{"formula": "NiTeO4(110) surface", "sg": "Imma", "case": "film thickness 4.3 Å", "xc": "HSE06 hybrid DFT", "remark": "not the ground state", "magnetic moment [μB per atom]": 0.3}
{"formula": "SnMn2Sr2O8(110) surface", "sg": "C2/m", "case": "film thickness 15.5 Å", "xc": "r2SCAN meta-GGA", "magnetic moment [μB per atom]": 0.5}
{"formula": "SnRuVTi(110) surface", "sg": "F-43m", "case": "film thickness 4.4 Å", "xc": "PBEsol+SOC", "magnetic moment [μB per atom]": 0.8}
{"formula": "RuAgCsBr6", "sg": "P312", "xc": "TASK", "magnetic moment [μB per atom]": 0.2}